First-principles data

| Compound | Symmetry | Functional | Result |
|---|---|---|---|
| Nd3MoO7 | P212121, no. 19 | r2SCAN+U | electron mass (along a) 2.5 m_e; electron mass (along b) 31 m_e |
| SrWF6 | R-3, no. 148 | r2SCAN+U | electron mass (along c) 15 m_e |